With hybrid DFT (HSE06), we obtain for CaPd$_{2}$GeSi (space group #129) a density of states within about 0.4 eV of the Fermi level of 0.373 states/eV per atom.
With optB88-vdW, we obtain for Y$_{4}$CdPdAg$_{2}$ (space group #129) (2 + 2 superlattice) a density of states within about 0.4 eV of the Fermi level of 0.771 states/eV per atom.
With DFT (PBEsol), we obtain for Hf$_{3}$Ti$_{3}$Te$_{4}$Se$_{2}$ (space group #155) (1 + 1 superlattice) a density of states within about 0.4 eV of the Fermi level of 0.318 states/eV per atom.
Calculations on Co8N (space group Fm-3m) with DFT (r2SCAN) yield a density of states within about 0.4 eV of the Fermi level of 0.853 states/eV per atom, a spin polarisation near the Fermi level of -69.99 % and a largest spin moment on one atom of 2.054 μB.
With r2SCAN+SOC, we obtain for Ca2La2Zn2Al (space group R-3m) (2 + 2 superlattice) a density of states within about 0.4 eV of the Fermi level of 0.958 states/eV per atom.
Calculations on ZrNb$_{2}$MoS$_{8}$ (space group #8) with rev-vdW-DF2 yield a density of states within about 0.4 eV of the Fermi level of 0.564 states/eV per atom.
With hybrid DFT (HSE06), we obtain for Ni$_{2}$In$_{3}$ (space group #164) a density of states within about 0.4 eV of the Fermi level of 0.261 states/eV per atom.
Calculations on Hf2OsAl3 (space group P63/mmc) with optB88-vdW yield a density of states within about 0.4 eV of the Fermi level of 0.649 states/eV per atom.
Calculations on La$_{2}$AlFeO$_{6}$ (space group #166) (2 + 2 superlattice) with DFT (PBEsol) yield a density of states within about 0.4 eV of the Fermi level of 0.264 states/eV per atom, a spin polarisation near the Fermi level of -63.03 % and a largest spin moment on one atom of 2.564 μB.
Calculations on HfZr2AlN (space group Cmcm) with hybrid DFT (HSE06) yield a density of states within about 0.4 eV of the Fermi level of 0.394 states/eV per atom.
Calculations on Ta$_{3}$FeNi (space group #65) (1 + 1 superlattice) with DFT (r2SCAN) yield a density of states within about 0.4 eV of the Fermi level of 0.853 states/eV per atom, a spin polarisation near the Fermi level of -18.96 % and a largest spin moment on one atom of 2.335 μB.
Calculations on MnCrB$_{4}$ (space group #191) (2 + 2 superlattice) with LDA+SOC yield a density of states within about 0.4 eV of the Fermi level of 0.621 states/eV per atom, a largest spin moment on one atom of 1.652 μB and a largest orbital moment on one atom, in size of 0.014 μB.
With DFT (PBEsol), we obtain for InGaAl2Sb4 (space group P222, #16) a density of states within about 0.4 eV of the Fermi level of 0.385 states/eV per atom.
With DFT (PBEsol), we obtain for MgY$_{3}$Al$_{2}$ (space group #123) a density of states within about 0.4 eV of the Fermi level of 0.616 states/eV per atom.
With DFT (LDA), we obtain for PtSeS (space group #156) a density of states within about 0.4 eV of the Fermi level of 0.186 states/eV per atom.
Calculations on V6GaNi (space group P-4m2) (2 + 2 superlattice) with MS-B86bl yield a density of states within about 0.4 eV of the Fermi level of 1.212 states/eV per atom.